Simulation summary

SnPbSi6 [P-42m]
functional: DFT-PBE
lowest ω_opt(Γ) (< 0 if imaginary): 58.62 cm⁻¹